First-principles data

We ran r2SCAN on Ti₁₀Nb₄Ga [C2/m] and found that its mean Bader atomic volume of titanium is 14.1 Å³, its mean Bader atomic volume of niobium is 24.1 Å³ and its mean Bader atomic volume of gallium is 23.8 Å³.
When YFeAl₂ [Cmcm] is calculated with r2SCAN, the Y 4d partial density of states at the Fermi level per eV per Y atom is 0.50, the Fe 3d partial density of states at the Fermi level per eV per Fe atom is 0.97 and the Al 3p partial density of states at the Fermi level per eV per Al atom is 0.27.
When Sr₃Au₂Sn₃ [Cmcm] is calculated with r2SCAN, the L* value is 76, the a* (CIELAB colour) is 0.00, the b* value is -3 and the CIELAB chroma is 3.
We ran r2SCAN on Ni₃Zn [Pmmn] and found that its hyperbolic bandwidth is 0.00 eV and its average interband contribution to Im(ε) in the 800–2500 nm range is 45.
We ran HSE06 on Ba4CaS5 [R-3m] and found that its calculated direct gap E_g^dir is 3.31 eV and its calculated energy gap including spin-orbit interaction is 3.01 eV.
We ran r2SCAN on ordered ZrAs₀.₇₅P₀.₂₅ [P3̄m1] and found that its ρλ along the worst axis is 47.5 ×10⁻¹⁶ Ω m².
When HfAgGe [I4/mmm] is calculated with r2SCAN, the shortest Hf–Ge distance is 2.69 Å and the Ag–Ag nearest-neighbor distance is 2.74 Å.
When C₁₄H₁₂ClNO₂S [P1̄] is calculated with r2SCAN+rVV10, the cell volume per atom is 10.2 Å³/atom.